## CH2CHCHCH2 adsorbed on Ru(10-11)
optB88-vdW//rev-vdW-DF2 results
remark: the same calculation in rev-vdW-DF2 missed its lab check on binding energies
harmonic Gibbs free energy of adsorption at 10 Pa and 200 °C: -1.21 eV
harmonic Gibbs free energy of adsorption at 10 Pa and 300 °C: -0.93 eV
harmonic Gibbs free energy of adsorption at 10 Pa and 400 °C: -0.64 eV

## bare monoclinic ZrO2(-111), Cl atom (in AlCl2; bonded to Al) of reacted AlCl3 (split into AlCl2 (on O and Zr) and Cl (on Zr)), coverage 0.75 per nm²
r2SCAN on r2SCAN+rVV10 geometries results
remark: other products may be lower
ground-state Bader charge of Cl: -0.80 e
Q$_{Bader}$ of Cl (final state, incl. core-hole charge): 0.04 e
extra electrons in the adsorbate's Bader volumes with the core hole relative to the ground state (overestimate of charge transfer): 0.17

## GaH$_{2}$Br → GaHBr + H (gas phase)
r2SCAN-D4//ωB97X-D3(BJ) results
remark: not checked against measurements
bond dissociation energy D_0: 3.16 eV

## C$_{6}$H$_{9}$N$_{3}$O$_{2}$ in aqueous solution, singlet, protonated at amine N and ring N; ligand, in any protonation state: L-histidinate
B3LYP-D4/C-PCM with no outer waters results
largest harmonic vibrational wave number ν̃: 3602 cm^-1

## interstitial H in amorphous In-Ga-Zn oxide (In:Ga:Zn = 5:1:3), charge +1, as a hydroxyl whose O is bonded to Zn at 2.01 Å, In at 2.17 Å, In at 2.30 Å, with the next O 1.57 Å from H
r2SCAN meta-GGA results
remark: a learned potential made the glass; this method's wavenumbers just missed their lab check
calculated harmonic O-H stretch frequency: 2973 cm^-1
bond length d(O-H): 1.002 Å
q$_{Bader}$(H): 0.61 e

## bare Cu(111) surface, inhibitor layer of chlorotrimethylsilane (bound by SiMe3Cl → SiC3H9* + Cl*), in-plane cell area 1.48 nm²
optB88-vdW//r2SCAN+rVV10 results
remark: r2SCAN+rVV10 missed its lab check on layers' densities and losses; this layer may not form
maximum coverage before sites run out or added molecules gain over 0.5 eV less than the first: 2.0 molecules per nm²

## amorphous InGaZnO$_{4}$ with a low mass density of 4.75 g cm⁻³, H atom (of a hydroxyl; nearest O at 0.975 and 1.99 Å; its O has Zn at 2.11 Å (which has 4 O), In at 2.24 Å (5 O), Zn at 2.25 Å (4 O)) at interstitial H (charge +1; as a hydroxyl; nearest metals Zn at 2.4 Å, Zn at 2.4 Å, Ga at 2.7 Å, In at 2.9 Å and Zn at 3.4 Å)
LAK on r2SCAN geometries results
remark: such values missed their lab check, which had only other elements; a learned potential made the glass
²H NMR quadrupolar coupling parameter C_Q: 0.270 MHz
EFG asymmetry parameter η: 0.06

## trifluoroacetylacetone (enol) adsorbed on bare TiN(100), non-dissociative adsorption, θ = 0.86 nm⁻²
r2SCAN+rVV10 results
remark: this method missed its lab check; at best metastable, as a reacted form is lower in r2SCAN+rVV10
E$_{ads}$ (negative for stable adsorption): -2.92 eV

## Hf$_{2}$Au (#139), at the r2SCAN equilibrium geometry
LAK results
ballistic-limit conductance per cross-sectional area, current crossing the (001) plane: 0.256 ×10¹⁵ S/m²
ballistic-limit conductance per cross-sectional area, current crossing the (100) plane: 0.352 ×10¹⁵ S/m²
ballistic-limit conductance per cross-sectional area, current crossing the (110) plane: 0.385 ×10¹⁵ S/m²
ballistic-limit conductance per cross-sectional area, current crossing the (101) plane: 0.346 ×10¹⁵ S/m²
ballistic-limit conductance per cross-sectional area, current crossing the (111) plane: 0.381 ×10¹⁵ S/m²

## an antiparallel bilayer of HfS2 in AbC AcB stacking, sites lettered from the bottom, anions in capitals
DFT-LDA results
remark: not checked against measurements
d$_{int}$ (distance between the layers' facing atomic planes): 2.891 Å
electrostatic potential of the top vacuum region relative to the bottom one: 70.4 mV
rigid-layer shear mode frequency: 13.2 cm^-1
LB mode frequency (rigid-layer approximation): 32.7 cm^-1
V$_{top}$ − V$_{bottom}$ (mean electrostatic potential at each layer's atoms): 56.3 mV

## product-side complex on the gas-phase ligand-exchange pathway from Ta(CH$_{3}$)$_{3}$Cl$_{2}$ + AlH$_{3}$ to TaH(CH$_{3}$)$_{3}$Cl + AlH$_{2}$Cl, multiplicity = 1
ωB97M-V//ωB97X-D3(BJ) results
remark: not checked against measurements
enthalpy minus the summed enthalpies of the isolated reactants, all at 298 K: -109.2 kJ/mol

## diamond cubic Si (Fd-3m), Pd on Si's site, net spin 0 μB at charge +2 and 1 μB at charge +1
HSE06 hybrid DFT results
remark: from an extrapolated curve; such barriers missed their lab check, and real ones can be far lower
electron capture barrier E$_{b}$ (classical, CCD, initial charge state q = +2): 1.78 eV

## zinc atom replacing aluminum at the Σ3 [1-10](112) symmetric tilt grain boundary in NiAl of CsCl type, area per solute atom of 0.80 nm²
r2SCAN meta-GGA results
remark: not checked against measurements
Rice-Wang change in work of separation per solute atom, solute at its most stable site on either fracture surface (negative if embrittling): -0.16 eV
change in ideal work of separation per area, solute in its most stable free-surface site on either side: -0.03 J/m2
FS segregation energy of the solute from a substitutional site in bulk NiAl, minimum-energy site on either fracture surface (negative = bound): -0.36 eV

## rhombohedral yttrium oxide fluoride, interstitial copper atom
HSE06 hybrid DFT results
remark: a lower state may be missing; this method missed its lab check on levels
zero-phonon line for electron capture in charge state +2: 4.93 eV
structural relaxation energy after a defect of charge +2 captures an electron: 1.27 eV
mean phonon energy ħω for electron capture at q = +2: 58 meV
lower bound on the Huang–Rhys factor S for electron capture in charge state +2: 21.9
classical activation energy for non-radiative electron capture by a centre of charge +2: 2.62 eV
luminescence peak if a centre of charge +2 captures an electron radiatively: 3.65 eV

## the gas-phase dissociative ionization e⁻ + HfCl(NMe2)2 → Hf(NMe2)2 + Cl⁺ + 2 e⁻
ωB97M-V//ωB97X-D3(BJ) results
remark: not checked against measurements
thermochemical threshold at 0 K: 18.13 eV

## reaction RhO(Cp)* → RhO* + (Cp)* on Rh(211)
rev-vdW-DF2 results
remark: this method missed its lab check; a bond is so stretched that an adsorbate may be little more than its pieces; the saddle has no imaginary mode on a rigid slab
transition-state energy relative to the adsorbed reactant: 0.27 eV

## gas-phase reaction BiPh3 + HF → BiPh2F + C6H6
ωB97M-V//PBE0-D3(BJ) results
remark: not checked against measurements
enthalpy of reaction at 298 K: -66.6 kJ/mol
ΔG$_{rxn}$ at 298 K and 1 bar: -76 kJ/mol
ΔG$_{rxn}$ at 500 K and 1 bar: -83 kJ/mol
ΔG$_{rxn}$ at 700 K and 1 bar: -91 kJ/mol

## substitutional nitrogen impurity (N_O) in an amorphous oxide of Ga and Zn in the atomic ratio 1:5, on a fourfold-coordinated O site with Zn neighbors at 1.93, 1.95, 1.95 and 2.02 Å in the defect-free host
HSE06 (relaxed in HSE06) results
remark: a learned potential made the glass; not checked against measurements, and a related check on crystals missed; one site in one model
reaction energy ΔE for V_O (charge 0) + ½N$_{2}$ → filled site (charge -1) with E$_{F}$ at the conduction band minimum (negative if favourable): -0.12 eV
reaction energy ΔE for V_O (charge +2) + ½N$_{2}$ → filled site (charge -1) with E$_{F}$ at the conduction band minimum (negative if favourable): -2.25 eV

## interstitial O in amorphous In-Zn-O with an In/Zn atomic ratio of 1/5, at a site where it rests at charge 0 as a peroxide ion, with O bonded to In at 2.16 Å, In at 2.21 Å, and O bonded to Zn at 1.97 Å, Zn at 2.00 Å, Fermi level at the conduction band minimum, against ½O2
HSE06 (relaxed in HSE06) results
remark: a learned potential made the glass; not checked against measurements, and a related check on crystals missed; one site in one model
charged-state formation energy (q = 0): 0.66 eV
charged-state formation energy (q = -2): -0.93 eV

## gas-phase reaction Y(NiPr2)3 → YH(NiPr2)2 + iPrN=CMe2
ωB97M(2)//PBE0-D3(BJ) results
remark: not checked against measurements; the saddle lies below the separated products
one-step enthalpic barrier at 298 K: 95.9 kJ/mol

## amorphous 1:4:1 indium-gallium-zinc oxide, O atom (neighbours Ga at 1.86 Å (which has 3 O), Ga at 1.90 Å (5 O), Ga at 1.90 Å (4 O); 2.12 Å from the defect) at an O vacancy (charge +1; the missing O was bonded to 3 Ga; nearest metals Ga at 1.6 Å, Ga at 1.8 Å, Ga at 2.4 Å, Ga at 3.6 Å and Ga at 3.7 Å)
LAK on r2SCAN geometries results
remark: a learned potential made the glass; this form is never the stable one in HSE06
s-orbital spin population in the atom's PAW sphere: 0.008 electrons
α minus β p-electron population in the atom's PAW sphere: 0.058 electrons

## GaN (gallium(III) nitride), strontium-on-gallium substitution, 1E20 defects/cc, defect charge -1, free-carrier scattering off
HSE06 (partly with r2SCAN force constants) + T-matrix and Boltzmann transport results
remark: the same calculation in r2SCAN missed its lab check on dopants that give free carriers; the defect's scattering is probably a little low; from a small supercell, whose images affect the defect strongly
average rate of phonon scattering by defects at 1 THz from bond-stiffness changes alone: 0.28 ns⁻¹
average rate of phonon scattering by defects at 1.5 THz from bond-stiffness changes alone: 1.7 ns⁻¹
average rate of phonon scattering by defects at 2 THz from bond-stiffness changes alone: 7.9 ns⁻¹
average rate of phonon scattering by defects at 3 THz from bond-stiffness changes alone: 200 ns⁻¹
average rate of phonon scattering by defects at 4 THz from bond-stiffness changes alone: 81 ns⁻¹
average rate of phonon scattering by defects at 6 THz from bond-stiffness changes alone: 40 ns⁻¹

## amorphous SiO$_{2}$ with a surface OH density of 4.1 nm⁻², Hf atom (bonded to 4 I, and to 2 O of the surface) of intact adsorbed HfI4, adsorption density 0.69 nm⁻²
r2SCAN ΔSCF on r2SCAN+rVV10 geometries results
remark: not checked against measurements; one small patch, and a learned potential made the glass; the surface is metastable, as it has a lower form; less sure for a transition metal in a compound
Hf 4f7/2 CLS relative to Hf coordinated to 4 I in an isolated HfI$_{4}$ molecule: -0.95 eV
ΔBE_initial(Hf 4f7/2) vs. Hf bonded to 4 I in HfI$_{4}$(g): -0.38 eV
final-state relaxation contribution to the Hf 4f7/2 chemical shift from hafnium bonded to 4 iodine atoms in the free HfI$_{4}$ molecule: -0.57 eV

## single gas-phase pair of neutral K and Sc atoms, zero of energy at infinitely separated atoms, lowest electronic state obtained
scalar-relativistic ωB97M-V results
remark: not checked against measurements
E$_{int}$ at R = 1.1 Å: 63.11 eV
E$_{int}$ at R = 1.2 Å: 44.21 eV
E$_{int}$ at R = 1.3 Å: 31.25 eV
E$_{int}$ at R = 1.4 Å: 22.17 eV
E$_{int}$ at R = 1.5 Å: 15.73 eV
E$_{int}$ at R = 1.6 Å: 11.17 eV